Calculated properties

1L CuInP2Se6 (CuInP2S6 prototype), at -1% biaxial strain, relaxed from a polar start, dipole pointing up by HSE06 on r2SCAN+rVV10 geometries (remark: not checked against measurements) => perpendicular 2D polarization P⊥ (positive from bottom to top) 3.33 pC/m, step in the planar-averaged electrostatic potential, upper vacuum minus lower 0.376 V